DFT results

Crystal & Symmetry & Functional & Result \\
\hline
Sr3Y3MgSe8 & R-3m, #166 & r2SCAN+rVV10 & nearest neighbours (Mg–Se) 2.82 Å; nearest neighbours (Y–Se) 2.87 Å; nearest neighbours (Sr–Se) 3.04 Å \\
C15H16INO & P-1 & r2SCAN+rVV10 & electrons per atom (filled shells, N 2p) 2.6; band centre from the valence band top (filled shells, N 2p) -6.32 eV; electrons per atom (filled shells, I 5p) 5.7; band centre from the valence band top (filled shells, I 5p) -0.19 eV \\